DFT results

1. PSG with a cation fraction P/(P + Si) of 1/9 (model Si32P4O74), reaction P-O + NH3 → P-NH2 + H-O of one molecule with one P-O bond, unreacted molecule beside a typical bond of length 1.56 Å, where the P under attack has 4 O neighbors and the departing O has 1 P and 1 Si, at 143° to the bond: r2SCAN+rVV10 (remark: the glass is a bond-switching model; other bonds change too) P···O separation of the attacked centre and the leaving atom 1.56 Å, separation between the P under attack and the incoming molecule's N 3.17 Å, distance between the N of the molecule and the transferred H 1.02 Å, distance between the leaving-group oxygen and the transferring hydrogen 4.39 Å
2. BPSG with an atomic ratio B:P:Si = 3:2:14 (modeled as Si28B6P4O75), reaction P-O + H2O → P-OH + H-O of one molecule with one P-O bond, at one 1.58 Å bond picked for a low transition state, with the attacked P bonded to 4 O, and the leaving O to 1 P and 1 Si at an angle of 131° to the bond, in the product: r2SCAN+rVV10 (remark: the glass is a bond-switching model) P···O separation of the attacked centre and the leaving atom 3.13 Å, separation between the P under attack and the incoming molecule's O 1.57 Å, distance between the O of the molecule and the transferred H 4.00 Å, distance between the leaving-group oxygen and the transferring hydrogen 0.98 Å